Simulation summary

r2SCAN+rVV10 run on fluorinated m-HfO₂(1̄11) (18.3 F/nm²) with adsorbed OH, not dissociated, surface concentration 0.76E14 cm-2 (remark: the surface is metastable, as it has a lower form; a bond of the surface opens) finished: shortest bond from adsorbate O to surface Hf = 2.07 Å, largest change in O-H bond length on adsorption = -0.008 Å